Calculated properties

Formula & System & Functional & Remark & Electron affinity (from the bulk band edge, mean of both faces) [eV] \\
\hline
a free-standing (110) film of 4 cation layers cut from tetragonal (P42/nmc) HfO2 & indexed on a 3.6 × 3.6 × 5.2 Å cell, in-plane lattice relaxed, with areas as cut, bare, held to its symmetry & HSE06 on r²SCAN+rVV10 geometries & not checked against measurements; keeps its phase only while its symmetry is held; the k-mesh can miss a band edge & 2.94 \\